{"formula": "bare (010) face of beta-phase Ga2O3", "case": "reaction Ga* + iPrOH(g) → Ga(OiPr)* + H* (on O) at a top Ga atom (originally bonded to 3 O), 1.37 nm² supercell", "xc": "ωB97M-V//r²SCAN+rVV10", "remark": "not checked against measurements; a state may be metastable; the surface is metastable, as it has a lower form", "reaction energy for uptake of the ligand [eV]": -3.18}
{"formula": "h-BN", "sg": "P63/mmc", "case": "B on N's site next to O on N's site, at the measured lattice, charge 0, spin 1/2, about C1 symmetry, nucleus: B with 2 N at 1.44 to 1.46 Å and 1 B at 1.57 Å, 1.57 Å from the atom with the most spin", "xc": "HSE06", "remark": "in a test radical the isotropic part was over 25% off the all-electron value", "isotropic component of the boron-11 hyperfine interaction [MHz]": -14.9, "b(¹¹B) (A∥ = a + 2b) [MHz]": 4.46}
{"formula": "entrance-channel complex of the gas-phase Ta(CH3O)4(OH) + H2O → Ta(CH3O)3(OH)2 + CH3OH protolysis", "case": "S = 0", "xc": "ωB97X-D3(BJ)", "ΔS with respect to the free reactants at 298 K and 1 bar [J/(mol K)]": -140.0, "Hirshfeld charge of the first reactant fragment [e]": -0.16}
{"formula": "zinc-blende gallium arsenide", "sg": "No. 216", "case": "substitutional palladium on the gallium site (PdGa), charge -1, spin 1, about C3v symmetry, nucleus: Pd with 4 As at 2.44 to 2.46 Å, part of the defect and with the most spin", "xc": "r²SCAN on HSE06 geometries", "remark": "the ground state is unsure; sensitive to the k-mesh", "site spin magnetisation (Voronoi-cell integration) [electrons]": 0.669}
{"formula": "free-standing MoSi2N4 monolayer with an N adatom", "xc": "rev-vdW-DF2", "remark": "not checked against measurements", "formation energy for charge state q = 0, with N2 gas as the source [eV]": 4.70}
{"formula": "Mo2N (dimolybdenum nitride)", "sg": "No. 141", "case": "rhenium interstitial migration", "xc": "r2SCAN", "Bader charge of Re in the lowest-energy configuration [e]": -0.43, "magnetic moment of Re in the lowest-energy state [μ_B]": 0, "ground-state relaxation volume [Å^3]": 23.4, "closest Re-N contact in the lowest-energy structure [Å]": 2.13, "closest Re-Mo contact in the lowest-energy structure [Å]": 2.30}
{"formula": "a-GaZnO (Ga:Zn = 1:5)", "case": "O atom (bonded to 1 Ga and 2 Zn; 2.90 Å from the defect) at an O vacancy (charge 0; the missing O was bonded to 2 Ga and 1 Zn; nearest metals Ga at 1.3 Å, Ga at 1.5 Å, Zn at 2.6 Å, Zn at 3.1 Å and Zn at 3.1 Å)", "xc": "HSE06 on r²SCAN geometries", "remark": "such values missed their lab check; a learned potential made the glass", "¹⁷O C_Q [MHz]": 4.12}
{"formula": "a-In–Ga–Zn–O with cation ratio In:Ga:Zn = 2:3:1", "case": "Ga atom (neighbours O at 1.87, 1.87, 1.97 and 2.01 Å; H at 1.69 Å; nearest metal Ga at 3.19 Å; 1.69 Å from the defect) at an O vacancy with one H 4.2 Å away (charge -1; as H on metal; the missing O was bonded to 2 In and 2 Ga; the metals nearest to the vacant site are In at 1.6 Å, Zn at 1.8 Å, Ga at 1.9 Å, Ga at 3.1 Å and Ga at 3.6 Å)", "xc": "LAK on r²SCAN geometries", "remark": "such values missed their lab check; a learned potential made the glass; it may ionize in a larger cell; metals trap two of the electrons, and in HSE06 such forms are almost never as stable as charge +1", "⁷¹Ga C_Q [MHz]": -7.8, "asymmetry parameter η of the electric field gradient tensor": 0.37}
{"formula": "a-In–Ga–Zn–O with cation ratio In:Ga:Zn = 1:4:1", "case": "13 non-hydroxyl O atoms (those within 4 Å of the defect) at interstitial H (charge -1; as a hydroxyl; nearest metals Ga at 2.3 Å, Ga at 2.5 Å, Ga at 2.5 Å, Ga at 2.6 Å and Ga at 2.7 Å)", "xc": "r2SCAN", "remark": "not checked against measurements; a learned potential made the glass; it may ionize in a larger cell; metals trap two of the electrons, and in HSE06 such forms are almost never as stable as charge +1; without the cell's charged background, about 0.2 eV higher per unit of positive charge", "mean initial-state O 1s core-level shift (CLS) in binding energy vs. the same atoms without the defect [eV]": -0.02}
{"formula": "W(110)-(2×1) with 0.5 ML of O in threefold hollow sites", "case": "O atom (in ClMoO2; bonded to Mo, and to W of the surface) of reacted MoO2Cl2 (split into ClMoO2 (on W) and Cl (on W)), coverage 0.88 × 10¹⁴ cm⁻²", "xc": "r²SCAN ΔSCF on r²SCAN+rVV10 geometries", "remark": "not checked against measurements; other products may be lower", "O 1s BE shift (after adding the work function of the surface without adsorbates, reference: O attached to Mo in MoO2Cl2 vapor) [eV]": -2.93, "O 1s BE shift, initial-state part (adsorbate-free surface WF added, reference: O bonded to Mo in gas-phase MoO2Cl2) [eV]": 0.06, "O 1s BE shift due to final-state effects, referenced to O bound to Mo in MoO2Cl2 vapor (WF of the adsorbate-free surface added to the BE) [eV]": -2.99}
{"formula": "Sn_6 adsorbed on C54-phase TiSi2(001), clean surface", "case": "before reaction with the surface", "xc": "RPBE", "remark": "the same calculation in r2SCAN+rVV10 missed its lab check; the thin slab distorts; the surface is metastable, as it has a lower form", "relative energy of the upright or heaped isomer with respect to the flat-lying isomer [eV]": 0.74}
{"formula": "4H-silicon carbide", "case": "sulfur–carbon defect pair (SC–CSi), 4H polytype, charge +1, spin 1/2, on the hexagonal site of C and the quasi-cubic site of Si, about Cs symmetry, nucleus: Si with 4 C at 1.87 to 1.89 Å, 2.61 Å from the atom with the most spin, mean of 2 alike", "xc": "DD-PBE0 on HSE06 geometries", "site spin magnetisation (Voronoi-cell integration) [electrons]": 0.035}